{"compound": "K3Ta2AsSe11", "space_group": "Cc, no. 9", "system": "r2SCAN+rVV10 optimized structure", "method": "LAK", "theoretical minimum direct band gap [eV]": 1.71}